- a-InZnO (In:Zn = 1:3), O atom (bonded to 1 In and 3 Zn; 3.79 Å from the defect) at an O vacancy (charge 0; the missing O was bonded to 4 Zn; nearest metals Zn at 1.6 Å, Zn at 1.8 Å, Zn at 1.9 Å, Zn at 2.1 Å and Zn at 3.5 Å): DFT-r2SCAN (remark: not checked against measurements; a learned potential made the glass; with the core hole its sign may differ) O 1s binding energy shift in the initial-state approximation, relative to the O mean in the pristine film 0.39 eV, initial-state O 1s core-level binding energy shift relative to the same atom in the defect-free structure 0.18 eV
- aqueous conversion of [Zn(C5H10NO2S)(H2O)3]⁺ (octahedral, singlet, ligand bound by 1 amine N, 1 carboxyl O and 1 thioether S) to [Zn(C5H10NO2S)(H2O)2]⁺ (square pyramidal, singlet, ligand bound by 1 amine N, 1 carboxyl O and 1 thioether S), balanced by liquid water; ligand, in any protonation state: L-methioninate: LC-ωPBE-D3(BJ)/SMD//B3LYP-D4 with no outer waters (remark: not checked against measurements) Gibbs energy change under standard-state conditions at 25 °C -1.7 kJ/mol
- indium phosphide (F-43m, #216), periodically ordered alloy containing 1 Sb_P per 8 P lattice sites, F-43m In8P7Sb cell, zero net charge, (111)[11-2] shear deformation with all other strains free to relax: DFT-r2SCAN strain normal to the shear plane at 1.4% shear strain 0.0 %, strain normal to the shear plane at 3.5% shear strain 0.0 %, strain normal to the shear plane at 7% shear strain 0.0 %, strain normal to the shear plane at 10.5% shear strain 0.0 %, strain normal to the shear plane at 14% shear strain -0.1 %, strain normal to the shear plane at 17.5% shear strain -0.2 %
- bare C54-TiSi2(001), surface Ti atom (bonded to 8 Si, and to Cl of the adsorbate; 0.1 Å above the adsorbate-free surface's top heavy atom; one of 2 alike) beside reacted SiCl2 (split into Si (on Si and Ti) and 2 × Cl (on Ti)), coverage 0.64 per nm²: RPBE ΔSCF on r2SCAN+rVV10 geometries (remark: its lab check passed, but had no case like this; the thin slab distorts; the surface is metastable, as it has a lower form; its calibration, in a metal, may not carry over; other products may be lower) BE(Ti 2p3/2) relative to the Fermi edge with single-line experimental calibration 454.20 eV
- the gas-phase ligand exchange TiH2F2 + AlH3 → TiH3F + AlH2F: collision-limit rate theory on PW6B95-D3(BJ)//ωB97X-D3(BJ) (remark: not checked against measurements; no saddle was found, and the real rate may be far lower; the pair may be trapped as a complex) log10 of an upper bound on the high-pressure-limit rate coefficient in cm³ molecule⁻¹ s⁻¹ at 100 °C -15.3, log10 of an upper bound on the high-pressure-limit rate coefficient in cm³ molecule⁻¹ s⁻¹ at 200 °C -13.9, log10 of an upper bound on the high-pressure-limit rate coefficient in cm³ molecule⁻¹ s⁻¹ at 300 °C -13.0, log10 of an upper bound on the high-pressure-limit rate coefficient in cm³ molecule⁻¹ s⁻¹ at 400 °C -12.3
- zinc-blende GaAs (F-43m), Te migration by the vacancy mechanism, path: the lowest for long-range travel, on As's site, paired with a vacancy of As, charge -2: DFT-r2SCAN (remark: a rival form or path lies close; this method missed its lab check) migration barrier at a hydrostatic volumetric strain of -1.5% 3.159 eV, migration barrier at a hydrostatic volumetric strain of +1.5% 3.280 eV, minimum hopping barrier among orientations at ε_biaxial = -2% in the (001) plane 2.963 eV, minimum hopping barrier among orientations at ε_biaxial = +2% in the (001) plane 3.094 eV, activation energy for migration in the most favorable orientation, uniaxially stressed along [110] to -1% strain 3.115 eV, activation energy for migration in the most favorable orientation, uniaxially stressed along [110] to +1% strain 3.158 eV
- amorphous Ga-Zn oxide (Ga:Zn = 1:2), Zn atom (bonded to 3 O; 3.90 Å from the defect) at interstitial H (charge -1; as H on metal; nearest metals Zn at 1.6 Å, Zn at 1.7 Å, Zn at 2.9 Å, Zn at 3.1 Å and Ga at 3.2 Å): LAK on r2SCAN geometries (remark: such values missed their lab check; a learned potential made the glass; usually not the lowest form at this charge) QCC C_Q for Zn-67 56.3 MHz
- a Ga dangling bond (backed by three N) with added NH2 near the interface of Si3N4 on the polar faces of GaN, 0.6 Å into the GaN from interface 1, the Ga face, (0001), of GaN against Si3N4: HISS (remark: one site in one model; the site was built around H, so may be tight; a lower structure may be missing; the passivant also bonds to other atoms; its depth differs with its charge; not checked against measurements) ΔE_rxn for passivation against N2 and H2 molecules at a mid-gap EF of GaN (negative exothermic) -2.28 eV, passivation reaction energy (negative if exothermic) from NH3, releasing 1/2 H2, Fermi level at mid-gap of GaN -1.05 eV
- reaction IrCp(CO)2* → Ir(cyclo[CCHCHCHCH])(CO)2* + H* on Ir(111) precovered with 1.2 (Cp) per nm², slab cell with a surface area of 1.61 nm²: harmonic transition-state theory on rev-vdW-DF2 (remark: this method missed its lab check on clean surfaces' barriers; an adsorbate's ring lies on the surface, and has nearly left its metal; may be too fast, as any rise to the separated fragments isn't counted) 200 °C forward rate constant, log10(k/s⁻¹) 6.5, 300 °C forward rate constant, log10(k/s⁻¹) 7.7, 400 °C forward rate constant, log10(k/s⁻¹) 8.6
- quartz (silica) (P3_221, #154), aluminum-on-silicon substitution next to an interstitial potassium atom, charge +1, spin 1/2, about C1 symmetry, nucleus: Al with 4 O at 1.68 to 1.79 Å, part of the defect, 1.79 Å from the atom with the most spin: DD-PBE0 on HSE06 geometries (remark: HSE06, which gave the structure, may spread the hole too far; the isotropic part lacks core polarization) isotropic ²⁷Al HFCC -32.8 MHz, b(²⁷Al) = (A∥ − A_iso)/2 -0.59 MHz
- a-InGaO (In:Ga = 1:1), O atom (bonded to 1 In and 2 Ga at 1.83 to 2.08 Å), defect-free, melt-quenched sample 6: DFT-r2SCAN (remark: such values missed their lab check; a learned potential made the glass) ¹⁷O C_Q 5.54 MHz, EFG tensor asymmetry 0.27
- Ru solute at the Rh(111)∥BLG coincidence-lattice interface, a single solute atom per 0.81 nm², 13:16 in-plane cell ratio, misoriented by 13.9°, graphene strained -1.6%/-1.6%: rev-vdW-DF2 (remark: not checked against measurements; an idealized interface, with no sites tried inside the graphene) ΔE_seg for the most stable segregation site, bulk Rh substitutional reference (negative = attractive) -0.11 eV
- hydroxylated monoclinic HfO2(-111), with 2.3 terminal OH and 2.3 bridging OH per nm², reaction O-H* + Fe(iPr-amd)2 → O-Fe(iPr-amd)* + HiPr-amd (first ligand exchange; iPr-amd = N,N'-diisopropylacetamidinato), 1.31 nm² cell: r2SCAN+rVV10 (remark: crowded by its periodic images) ZPE correction to the activation barrier, relative to the adsorbed state -0.11 eV, zero-point energy correction to the transition-state energy relative to the separated reactants -0.12 eV
- V_N near the SiO2/Al0.25Ga0.75N interface on the polar faces of Al0.25Ga0.75N, in Al0.25Ga0.75N, 5.9 Å from interface 2 (Al0.25Ga0.75N (000-1), N face, against SiO2), 2 Al + 2 Ga neighbours: TASK (remark: one site in one model; not converged with the cell's size; an unsure charge correction; the same calculation in HSE06 missed its lab check) Fermi level position above the Al0.25Ga0.75N VBM where the stable charge state changes between +3 and +1 0.74 eV
- nucleophilic cleavage by F⁻ of the Si–N bond in the SiF3-NHSiF3 cluster model of Si3N4 in aqueous media, 3 added explicit waters, c(etchant) = 1 mol/L, along the associative path: r2SCAN-D4/SMD//B3LYP-D4 (remark: this method missed its lab check) G_rel of the 4th TS (Si–N bond-breaking step, 25 °C, separated reactants as reference) -50.7 kJ/mol, ΔGPC relative to isolated reactants (T = 25 °C) -72.5 kJ/mol
- a-InGaZnO (In:Ga:Zn = 1:3:6), Zn atom (bonded to 5 O; 3.70 Å from the defect) at interstitial H (charge -1; as H on metal; nearest metals Zn at 1.6 Å, In at 2.2 Å, Zn at 2.6 Å, Ga at 2.7 Å and Ga at 3.1 Å): LAK on r2SCAN geometries (remark: such values missed their lab check; a learned potential made the glass; usually not the lowest form at this charge; includes a lasting rearrangement of the glass) QCC C_Q for Zn-67 13.1 MHz